PBEsol+DMFT predicts that D03 Fe3Ge (ε_[111] = +1.2%, uniaxial) has a largest long-lived d-shell local moment in the paramagnetic state of 2.412 μB and a largest instantaneous d-shell magnetic moment of 2.652 μB. PBEsol+DMFT gives V3Mo3Pd2 [R32] a largest long-lived d-shell local moment in the paramagnetic state of 0.441 μB, a largest instantaneous d-shell magnetic moment of 1.925 μB and a quasiparticle mass enhancement of 1.371. PBEsol+DMFT predicts that Ru2Si3 [P-3m1] has a largest long-lived d-shell local moment in the paramagnetic state of 0.057 μB, a largest instantaneous d-shell magnetic moment of 1.396 μB and a quasiparticle mass enhancement of 1.085. PBEsol+DMFT gives Y2Pt3RhAl2 [P3m1] a largest long-lived d-shell local moment in the paramagnetic state of 0.034 μB, a largest instantaneous d-shell magnetic moment of 1.128 μB and a quasiparticle mass enhancement of 1.013. PBEsol+DMFT gives DyRuAsO [P4/nmm] a largest long-lived d-shell local moment in the paramagnetic state of 0.086 μB, a largest instantaneous d-shell magnetic moment of 1.476 μB and a quasiparticle mass enhancement of 1.162. PBEsol+DMFT gives HfZr2MoN4 [Pmmm] a largest long-lived d-shell local moment in the paramagnetic state of 0.216 μB, a largest instantaneous d-shell magnetic moment of 1.620 μB and a quasiparticle mass enhancement of 1.139. PBEsol+DMFT predicts that CrAu8 [I4/mmm] has a largest long-lived d-shell local moment in the paramagnetic state of 4.480 μB and a largest instantaneous d-shell magnetic moment of 4.542 μB. PBEsol+DMFT predicts that WMoSi2 [P4mm] has a largest long-lived d-shell local moment in the paramagnetic state of 0.057 μB, a largest instantaneous d-shell magnetic moment of 1.704 μB and a quasiparticle mass enhancement of 1.040.